Simulation summary

compound & space group & method & colour CIELAB (L*) & colour CIELAB (a*) & colour CIELAB (b*) & colour CIELAB (C*) \\
\hline
Hf$_4$NbIn$_3$ & P4/mmm & DFT-r2SCAN & 78 & 1 & 1 & 2 \\
Pr$_2$WC$_2$ & P4$_2$/mnm & DFT-r2SCAN & 73 & 3 & 3 & 4 \\